Calculated properties

## Ti5Co2Pd13 in P4/mmm
r²SCAN results
average volume per atom: 14.4 A^3/atom

## MgGa2C2 in P3
r²SCAN results
mass density: 4.15 g/cc
E_hull (compound itself excluded from the hull): 23 meV atom⁻¹
crystal binding energy relative to isolated atoms: 4.59 eV/atom
density of states at the Fermi level: 0.14 per eV per atom

## Mn2Au2O5 in C2/m
r2SCAN+U results
mass density: 7.93 g/cc
E_hull (compound itself excluded from the hull): 76 meV atom⁻¹
density of states at the Fermi level: 0.14 per eV per atom

## MgAl2Se4 in I-4
r2SCAN+rVV10 results
formation energy from the elements: -1.15 eV/atom

## TaNiB in P-62m
PBEsol+DMFT at 600 K with a fixed double counting, paramagnetic results
energy gap from paramagnetic DMFT: 0.0 eV
effective mass enhancement from dynamical mean-field theory: 1.13
DMFT-calculated electronic heat capacity coefficient per f.u.: 1.8 mJ/(mol K²)
largest equal-time local moment ⟨m_z²⟩^(1/2) from dynamical mean-field theory (DMFT): 1.08 μ_B
largest PM-state long-lived site magnetic moment along one axis calculated with DMFT: 0.05 μ_B

## Cu2Hg2SiSe5 in Cc
r2SCAN+rVV10 results
calculated energy band gap: 0.00 eV

## C20H2O10N20Se18 in P-1
r2SCAN+D4 results
bulk modulus K: 12 GPa

## Cs33Ti9O34 in R3
r2SCAN+U results
average volume per atom: 27.6 A^3/atom

## Mn4IrSi3N8 in P-4
r²SCAN results
mass density: 5.80 g/cc
crystal binding energy relative to isolated atoms: 5.20 eV/atom
density of states at the Fermi level: 0.028 per eV per atom

## SrMn2Co2Al2Si2 (001) surface in P4mm
r²SCAN results
specific surface energy: 1.15 J m-2

## La2TbTiO6 in P21/c
r2SCAN+U results
remark: 4f moments left out
magnetization M: 0.00 μB/atom

## SrFe4O7 in P-31c
r2SCAN+U results
shear modulus μ: 53 GPa
modulus of elasticity in tension: 139 GPa

## K2Fe5Ge6O19(OH)3 in P3
r2SCAN+U results
shear modulus μ: 72 GPa
modulus of elasticity in tension: 187 GPa

## Nd2CoMnO6 in C2/m
r2SCAN+U results
remark: 4f moments left out
largest atomic magnetic moment: 2.76 μ_B
saturation magnetisation μ_0M_s: 0.61 T
energy of the lowest non-ferromagnetic order relative to the ferromagnetic state: 14 meV per magnetic atom

## Na4YTi3Se8 in R-3m
r²SCAN results
remark: the magnetic order is undecided
magnetization M: 0.19 μB/atom

## MnCoIrSi in P4/nmm
r²SCAN results
largest atomic magnetic moment: 3.41 μ_B
saturation magnetisation μ_0M_s: 1.19 T
Fermi-level spin polarization magnitude: 100 %
energy of the lowest non-ferromagnetic order relative to the ferromagnetic state: 82 meV per magnetic atom

## SrMnSO6 in P312
r2SCAN+U results
mass density: 4.26 g/cc
E_hull (compound itself excluded from the hull): 354 meV atom⁻¹

## ZnMn6O7 (11-23) surface in R3
r2SCAN+U results
remark: may be polar
specific surface energy: 1.34 J m-2

## MgMn2Te3 in P4/nmm
Slack's formula on r2SCAN+rVV10's elastic constants results
lattice thermal conductivity estimated with the Slack equation at 300 K: 1.1 W m-1 K-1

## Mg3B2N4 in P42/n
r²SCAN results
mass density: 2.00 g/cc
E_hull (compound itself excluded from the hull): 109 meV atom⁻¹
crystal binding energy relative to isolated atoms: 5.09 eV/atom

## K2CuSb in Cmcm, no spin
r²SCAN results
average volume per atom: 32.6 A^3/atom

## SrGa2GeN4 in Ama2
r²SCAN results
mass density: 5.40 g/cc
E_hull (compound itself excluded from the hull): 125 meV atom⁻¹
crystal binding energy relative to isolated atoms: 4.38 eV/atom

## CuV8O20 (001) surface in C2
r²SCAN results
specific surface energy: 0.02 J m-2

## rhombohedral LaCuO3
r2SCAN+U results
mass density: 7.21 g/cc
E_hull (compound itself excluded from the hull): 14 meV atom⁻¹